## GeTiSe₃ (R3̄), at 4.5 gigapascals
HSE06+D3(BJ) results
remark: doubtful: a missing or small moment may come from starting with too little spin, or none
net spin moment: 0.00 μ_B/atom